Simulation summary

[r2SCAN meta-GGA] LiCu3O2 (space group Ibam): mean electron effective mass = 0.28 electron masses